Computed values

acetic acid adsorbed on bare bixbyite Y2O3(111), molecular adsorption, coverage 0.52 nm⁻²
functional: ωB97M-V//r2SCAN+rVV10
remark: at best metastable, as a reacted form is lower in r2SCAN+rVV10
binding energy to the surface (negative if bound): -1.65 eV